Computed values

Crystal & Space group & Functional & Remark & Result \\
\hline
VZr & P4/nmm, No. 129 & vdW-DF-cx & - & atomic volume 17.6 Å³/atom \\
Ga3MoNbTi3 & P4mm, No. 99 & SevenNet-l3i5 (machine-learned potential) & doubtful: it relaxed to a cell whose proportions differ from the given one's by over 8% & elastic modulus C44 52.50 GPa; polycrystalline Poisson's ratio ν (Hill average) 0.384; longitudinal wave velocity of the polycrystalline aggregate 5.135 km s⁻¹; transverse acoustic velocity vT in polycrystalline form 2.226 km s⁻¹; θD from elastic constants 295.5 K \\
Au2RbCsO4 & Amm2, No. 38 & r2SCAN & - & atomic volume 23.3 Å³/atom \\
Ba2P & Fm-3m, No. 225 & PBEsol & doubtful: two programs disagree under PBEsol & intrinsic resistivity at 300 K 72.4 μΩ-cm \\